We ran DFT (r2SCAN) on Sc2InAl3Mg3O12 [No. 8] (biaxial ε∥ = +1.5%, (001) plane) and found that its energy relative to the unstrained cell is 4.328 meV/atom and its mean in-plane stress, positive in tension is 4.391 GPa.